Relaxed structures from a DFT study of an α-In2Se3-type monolayer of Ga2S3; at +1% biaxial strain

They can include metastable forms, forms that only their symmetry keeps from distorting, and reference structures, such as a clean host or a free molecule. Many lattices were held, and may come from another functional.

A free-standing sheet (2 Ga and 3 S atoms), relaxed in r2SCAN+rVV10:
5
Lattice="3.1427 -1.8144 0 3.1427 1.8144 0 0 0 20" pbc="T T F"
S 2.459 -1.197 6.994
Ga 1.376 0.63 8.038
S 2.347 0.338 10
Ga 4.752 -0.781 11.962
S 3.732 1.009 13.006

A free-standing sheet (2 Ga and 3 S atoms), relaxed in r2SCAN:
5
Lattice="3.1557 -1.8219 0 3.1557 1.8219 0 0 0 20" pbc="T T F"
S 2.479 -1.193 6.99
Ga 1.391 0.64 8.028
S 2.341 0.349 10
Ga 4.77 -0.796 11.972
S 3.746 1.001 13.01

A free-standing sheet (2 Ga and 3 S atoms), relaxed in PBEsol:
5
Lattice="3.1372 -1.8113 0 3.1372 1.8113 0 0 0 20" pbc="T T F"
S 2.401 -1.258 7.018
Ga 1.319 0.561 8.075
S 2.391 0.31 10
Ga 4.775 -0.698 11.925
S 3.754 1.085 12.982

A free-standing sheet (2 Ga and 3 S atoms), relaxed in LDA:
5
Lattice="3.1092 -1.7951 0 3.1092 1.7951 0 0 0 20" pbc="T T F"
S 2.354 -1.278 7.048
Ga 1.284 0.52 8.1
S 2.385 0.298 10
Ga 4.751 -0.654 11.9
S 3.735 1.113 12.952
